* α-cristobalite SiO2(101) with 4.9 single silanols per nm², band of the Si-O stretch of O bonded to Hf and Si (mixed with the Hf-O stretch of O bonded to Hf and Si; one mode per cell) at the reacting site before the step O-HfBr3* + H → O-HfBr2* + HBr (earlier: HfBr4 binds at O-H and loses Br as HBr), 1.6 nm² cell: rev-vdW-DF2 (remark: not checked against measurements) infrared intensity per cell for polarization perpendicular to the surface 380 km/mol